Computed values

Formula	Space group	System	Method	Remark	Height of N above the film's highest atom [Å]	Shortest distance from adsorbed N to Si [Å]	Shortest distance from adsorbed N to Co [Å]
CoSi	P213	free-standing 0.62 nm thick (110) film, 12 atomic layers, both faces Si-terminated and cut 0.58 Å above the next Co/Si layer, with 3.7 N atoms/nm² adsorbed in an ordered layer on the top face	r2SCAN meta-GGA	magnetic here, unlike the bulk, perhaps spuriously; the adsorbed layer is unstable against desorbing as molecules	0.34	1.81	1.98